{"formula": "PtNiGe₂", "sg": "Pmn2₁", "case": "(001) biaxial strain, ε = +0.5%", "xc": "PET-OMat-S (machine-learned potential)", "E_strain [meV per atom]": 0.396, "avg. in-plane stress (+ = tension) [GPa]": 0.801}